| compound | system | method | result |
|---|---|---|---|
| bare Mo(110) | reaction aniline → C6H6N* + H* (by C-H scission), 1.12 nm² cell | r2SCAN+rVV10 | d_TS(C–H) of the bond cleaved in the reaction 1.66 Å; lower bound on the imaginary frequency of the transition state 1137 cm⁻¹ |
| (2×2) oxygen-covered Ru(0001) surface (¼ ML in threefold hcp sites) | reaction Ru(EtCp)2 → C14H17Ru* + H* (by C-H scission, on the surface's metal atoms; Ru(EtCp)2 = bis(ethylcyclopentadienyl)ruthenium), 1.01 nm² periodic slab model | r2SCAN+rVV10 | d_TS(C–H) of the bond cleaved in the reaction 1.66 Å; lower bound on the imaginary frequency of the transition state 771 cm⁻¹; ZPE(TS) − ZPE(separated reactants) -0.22 eV |
| W(110) (clean surface) | reaction Ti(NMe2)4 → C8H23N4Ti* + H* (by C-H scission; Ti(NMe2)4 = tetrakis(dimethylamido)titanium), 1.13 nm² periodic slab model | r2SCAN+rVV10 | d_TS(C–H) of the bond cleaved in the reaction 1.47 Å; lower bound on the imaginary frequency of the transition state 1107 cm⁻¹; ZPE(TS) − ZPE(separated reactants) -0.08 eV |